With r²SCAN, we obtain for orthorhombic LaTi2Sn (Cmcm, no. 63) a per-atom electron population of the occupied Sn(5s) states of 1.4, a band center ε_5s − EF of occupied Sn states of -7.31 eV, a per-atom electron population of the occupied Sn(5p) states of 3.2 and a band center ε_5p − EF of occupied Sn states of -1.90 eV.

Calculations on monoclinic AgAuO2 (C2/m, no. 12) with r²SCAN+rVV10 yield a per-atom electron population of the occupied Ag(4d) states of 9.8, an occupied Ag 4d band center relative to the valence band maximum of -3.00 eV, a per-atom electron population of the occupied Au(5d) states of 8.8, an occupied Au 5d band center relative to the valence band maximum of -4.87 eV, a per-atom electron population of the occupied O(2p) states of 4.9 and an occupied O 2p band center relative to the valence band maximum of -4.60 eV.

With r²SCAN+rVV10, we obtain for orthorhombic C8H5ClIN3 (Pna21, no. 33) a per-atom electron population of the occupied C(2p) states of 2.7, an occupied C 2p band center relative to the valence band maximum of -4.99 eV, a per-atom electron population of the occupied H(1s) states of 0.7, an occupied H 1s band center relative to the valence band maximum of -6.06 eV, a per-atom electron population of the occupied N(2p) states of 3.1 and an occupied N 2p band center relative to the valence band maximum of -4.91 eV.

Calculations on RbPdHBr6 (P-1) with r²SCAN+rVV10 yield a per-atom electron population of the occupied Br(4p) states of 5.3 and an occupied Br 4p band center relative to the valence band maximum of -1.94 eV.

With r²SCAN, we obtain for tetragonal ordered Hf0.5Zr0.5TaSi (I4mm, no. 107) a per-atom electron population of the occupied Si(3p) states of 3.0 and a band center ε_3p − EF of occupied Si states of -3.10 eV.

With r²SCAN, we obtain for trigonal ordered ZnGa1.75Al0.25 (P-3m1, no. 164) a per-atom electron population of the occupied Al(3p) states of 1.9 and a band center ε_3p − EF of occupied Al states of -4.89 eV.

Calculations on orthorhombic Zr6Au5In (Immm, no. 71) with r²SCAN yield a per-atom electron population of the occupied In(5p) states of 2.6 and a band center ε_5p − EF of occupied In states of -2.72 eV.

Calculations on triclinic C16H28N2O5 (P1, no. 1) with r²SCAN+rVV10 yield a per-atom electron population of the occupied C(2p) states of 2.8, an occupied C 2p band center relative to the valence band maximum of -5.21 eV, a per-atom electron population of the occupied H(1s) states of 0.7, an occupied H 1s band center relative to the valence band maximum of -5.39 eV, a per-atom electron population of the occupied O(2p) states of 4.6 and an occupied O 2p band center relative to the valence band maximum of -3.86 eV.

With r²SCAN, we obtain for tetragonal La6Mg2CoN (I4/m, no. 87) a per-atom electron population of the occupied La(5d) states of 2.2, a band center ε_5d − EF of occupied La states of -1.31 eV, a per-atom electron population of the occupied La(4f) states of 0.2, a band center ε_4f − EF of occupied La states of -1.32 eV, a per-atom electron population of the occupied Co(3d) states of 8.0 and a band center ε_3d − EF of occupied Co states of -1.72 eV.

Calculations on cubic Pd3Bi2Se2 (I213, no. 199) with r²SCAN yield a per-atom electron population of the occupied Pd(4d) states of 9.2, a band center ε_4d − EF of occupied Pd states of -3.33 eV, a per-atom electron population of the occupied Bi(6s) states of 1.9, a band center ε_6s − EF of occupied Bi states of -11.16 eV, a per-atom electron population of the occupied Bi(6p) states of 2.9 and a band center ε_6p − EF of occupied Bi states of -3.36 eV.

With r²SCAN, we obtain for monoclinic Ag2SeO3 (P21/c, no. 14) a per-atom electron population of the occupied Ag(4d) states of 9.9, an occupied Ag 4d band center relative to the valence band maximum of -1.78 eV, a per-atom electron population of the occupied Se(4p) states of 2.2, an occupied Se 4p band center relative to the valence band maximum of -5.42 eV, a per-atom electron population of the occupied O(2p) states of 4.9 and an occupied O 2p band center relative to the valence band maximum of -3.59 eV.

With r²SCAN, we obtain for monoclinic La3Ru2Ga2 (P21/m, no. 11) a per-atom electron population of the occupied Ga(4s) states of 1.2, a band center ε_4s − EF of occupied Ga states of -6.36 eV, a per-atom electron population of the occupied Ga(4p) states of 2.0 and a band center ε_4p − EF of occupied Ga states of -1.93 eV.

Calculations on rhombohedral Hf2Zr3P2Te4 (R-3m, no. 166) with r²SCAN+rVV10 yield a per-atom electron population of the occupied Hf(5d) states of 3.1, a per-atom electron population of the occupied Zr(4d) states of 3.3, a band center ε_4d − EF of occupied Zr states of -2.88 eV, a per-atom electron population of the occupied P(3p) states of 3.8, a band center ε_3p − EF of occupied P states of -4.36 eV and a per-atom electron population of the occupied Te(5s) states of 1.7.

Calculations on monoclinic CdFe2Br8 (C2/m, no. 12) with r²SCAN+U+rVV10 yield a per-atom electron population of the occupied Cd(4d) states of 10, an occupied Cd 4d band center relative to the valence band maximum of -7.29 eV, a per-atom electron population of the occupied Fe(3d) states of 5.9, an occupied Fe 3d band center relative to the valence band maximum of -5.41 eV, a per-atom electron population of the occupied Br(4p) states of 5.5 and an occupied Br 4p band center relative to the valence band maximum of -1.47 eV.

With r²SCAN+rVV10, we obtain for monoclinic K2Cd3Ge2S8 (C2, no. 5) a per-atom electron population of the occupied K(3p) states of 6.0, an occupied K 3p band center relative to the valence band maximum of -12.47 eV, a per-atom electron population of the occupied Cd(4d) states of 10, an occupied Cd 4d band center relative to the valence band maximum of -7.78 eV, a per-atom electron population of the occupied Ge(4s) states of 1.2 and an occupied Ge 4s band center relative to the valence band maximum of -9.92 eV.

With r²SCAN, we obtain for monoclinic Pd2Cu2Au (C2/m, no. 12) a per-atom electron population of the occupied Pd(4d) states of 9.5, a band center ε_4d − EF of occupied Pd states of -2.54 eV, a per-atom electron population of the occupied Cu(3d) states of 9.8, a band center ε_3d − EF of occupied Cu states of -2.26 eV, a per-atom electron population of the occupied Au(5d) states of 9.7 and a band center ε_5d − EF of occupied Au states of -4.51 eV.

With r²SCAN, we obtain for monoclinic Rh8Pt2Sn (C2/m, no. 12) a per-atom electron population of the occupied Sn(5p) states of 2.6 and a band center ε_5p − EF of occupied Sn states of -4.53 eV.

With r²SCAN, we obtain for cubic Pd6ScO8 (Fm-3m, no. 225) a per-atom electron population of the occupied Pd(4d) states of 8.5, a band center ε_4d − EF of occupied Pd states of -2.13 eV, a per-atom electron population of the occupied Sc(3d) states of 1.1, a band center ε_3d − EF of occupied Sc states of -4.08 eV, a per-atom electron population of the occupied O(2p) states of 4.9 and a band center ε_2p − EF of occupied O states of -4.24 eV.

Calculations on Ce2Pd2Cd (P4/mbm) with r²SCAN yield a per-atom electron population of the occupied Cd(4d) states of 9.9 and a band center ε_4d − EF of occupied Cd states of -8.82 eV.

Calculations on monoclinic HoMo2SbO9 (C2/c, no. 15) with r²SCAN yield a per-atom electron population of the occupied Ho(5d) states of 1.1, an occupied Ho 5d band center relative to the valence band maximum of -3.48 eV, a per-atom electron population of the occupied Mo(4d) states of 3.4, an occupied Mo 4d band center relative to the valence band maximum of -4.28 eV, a per-atom electron population of the occupied Sb(5s) states of 1.5 and an occupied Sb 5s band center relative to the valence band maximum of -5.59 eV.

Calculations on monoclinic Cs2RbGe2Br7 (C2/m, no. 12) with r²SCAN+rVV10 yield a per-atom electron population of the occupied Cs(5p) states of 6.0, an occupied Cs 5p band center relative to the valence band maximum of -8.46 eV, a per-atom electron population of the occupied Rb(4p) states of 6.0, an occupied Rb 4p band center relative to the valence band maximum of -11.20 eV, a per-atom electron population of the occupied Ge(4s) states of 1.9 and an occupied Ge 4s band center relative to the valence band maximum of -7.00 eV.

With r²SCAN, we obtain for Ca2Ni3ZnSi4 (P-4m2) a per-atom electron population of the occupied Ni(3d) states of 8.9, a band center ε_3d − EF of occupied Ni states of -2.24 eV, a per-atom electron population of the occupied Zn(3d) states of 9.9, a band center ε_3d − EF of occupied Zn states of -7.68 eV, a per-atom electron population of the occupied Si(3p) states of 3.4 and a band center ε_3p − EF of occupied Si states of -3.24 eV.

Calculations on Pd2AuSn4 (R-3m) with r²SCAN yield a per-atom electron population of the occupied Pd(4d) states of 9.3, a band center ε_4d − EF of occupied Pd states of -3.71 eV, a per-atom electron population of the occupied Au(5d) states of 9.6, a band center ε_5d − EF of occupied Au states of -5.02 eV, a per-atom electron population of the occupied Sn(5s) states of 1.5 and a band center ε_5s − EF of occupied Sn states of -7.28 eV.

With r²SCAN, we obtain for hexagonal K2PaF6 (P-62m, no. 189) a per-atom electron population of the occupied K(3p) states of 6.0, an occupied K 3p band center relative to the valence band maximum of -14.20 eV, a per-atom electron population of the occupied Pa(6d) states of 1.1, an occupied Pa 6d band center relative to the valence band maximum of -7.40 eV, a per-atom electron population of the occupied Pa(5f) states of 1.6 and an occupied Pa 5f band center relative to the valence band maximum of -2.44 eV.